Calculated properties

[r²SCAN+rVV10] α-cristobalite SiO2(101) with a single-silanol density of 4.9 nm⁻², band of the Si-O stretch of OH bonded to Si (mixed with the motion of the slab's own bonds; 2 modes per cell) at the reacting site after the step O-MoCl4* + SiH4 → O-MoHCl3* + SiH3Cl (earlier: MoCl5 binds at O-H and loses Cl as HCl), 1.6 nm² supercell (remark: such values missed their lab check in r2SCAN+rVV10; noisy force constants; the product may have lower forms): harmonic band position averaged over modes with intensities as weights = 959 cm-1, harmonic vibrational frequency upon H-to-D isotopic substitution = 937 cm-1